Simulation summary

Compound  Symmetry  System  Functional  Remark  Highest-frequency Γ mode without LO–TO splitting [1/cm]
1T-Se2Sn  #164  (0001)-plane biaxial strain: +1.2%  PBE+D3(BJ)  without LO-TO splitting  235
ZrTi4N5  R-3m  -  PET-OMat-S (machine-learned potential)  without LO-TO splitting  571
indium scandium aluminum oxide InScAl2O6  #14  -  DFT-PBEsol  without LO-TO splitting  777
zirconium tin oxide Zr2Sn3O10  #65  -  rigid-ion Morse (force field)  without LO-TO splitting  894
hydrophilite (CaCl2)  -  +2.4% biaxial strain parallel to (010), zero out-of-plane strain  DFT-PBE  without LO-TO splitting  225
calcium magnesium arsenide CaMg2As2  #164  -  DFT-PBEsol  without LO-TO splitting  278
CuCdSn2O4  Amm2  -  MACE-MPA-0 (machine-learned potential)  doubtful: it relaxed to a cell whose proportions differ from the given one's by over 8%; without LO-TO splitting  453
magnesium tin nitride MgSnN2  #156  -  DFT-PBE  without LO-TO splitting  639